First-principles data

Crystal  Space group  Method  Volume-normalized absorption cross section of a small nanosphere in water (400–700 nm) [μm²/μm³]  Volume-normalized absorption cross section of a small nanosphere in water (700–1350 nm) [μm²/μm³]
VCr3  No. 225  DFT-r2SCAN  6.9  5.5